Simulation summary

Compound, Space group, Theory, Modulus of rigidity [GPa], Young's modulus [GPa], experiment
ZnTa2O6 (zinc tantalate), Pbcn, DFT-r2SCAN, 72, 192, -
IrCo3Ge6Te2, P1, DFT-r2SCAN, 69, 171, -
B2O3 (boron oxide), Cmcm, DFT-r2SCAN, 42, 99, "B2O3 (amorphous): Young's modulus = 17 GPa; B2O3 (amorphous, glass): shear modulus = 6.55 GPa (298 K)"
Ta2Si (ditantalum silicide), I4/mcm, DFT-PBEsol, 120, 306, -
AlSi4C4N, P3m1, DFT-r2SCAN, 181, 428, -
Cu2KSiSe4, I-42m, r2SCAN+rVV10, 18, 48, -
GaRbSe2, C2/c, r2SCAN+rVV10, 14, 36, -
Ni2Zr3Sc3, Cm, DFT-r2SCAN, 33, 87, -
Ag5Cl, P-3m1, DFT-r2SCAN, 20, 55, -
W2HfMg3Li2O12, R3, r2SCAN+U, 85, 212, -
W4RuZn3O16, P2/c, r2SCAN+U, 62, 167, -
Sn2Zn7K2As8, P42/nmc, r2SCAN+rVV10, 28, 71, -
Pd3Ni3Mo2W, Pmmn, DFT-r2SCAN, 87, 235, -
ZnRuNi6, I41/amd, DFT-r2SCAN, 99, 259, -
GaCo4Fe3, Im-3m, DFT-r2SCAN, 114, 288, -
KBi2, C2/m, r2SCAN+rVV10, 10, 25, -